Calculated properties

According to GAM, In3Al2GaAs3Sb3 in P31m has a shear modulus (Hill average) of 26.04 GPa, a Young's modulus (Hill average) of 64.40 GPa, a highest zone-centre vibration of the computed cell of 300.9 cm⁻¹, an energy of mixing from InGaAsSb and InAlAsSb in the P3m1 structure of 0.297 meV/atom, a Poisson's ratio (Hill average) of 0.237 and a Vickers hardness (empirical estimate) of 3.932 GPa.
According to r²SCAN, a thin film exposing the (10-10) face of Sc3NiAl3Si2 (~11 Å thick, indexed on the ordered crystal's axes) has a work function of 3.41 eV.
According to r²SCAN, a substitutional vanadium impurity at the Zr site in a sheet of ordered Hf0.6Zr0.4Se2 (1 out of 4) has a lattice constant a of 3.763 Å, a lattice constant b of 16.27 Å, a height between the outermost atoms of 3.218 Å, a mean distance from the doped site to its 6 nearest neighbours of 2.612 Å and a change in area per atom of -2.256 %.
According to r²SCAN, ScMn2C2 in Fddd has a volume of 10.6 Å³/atom.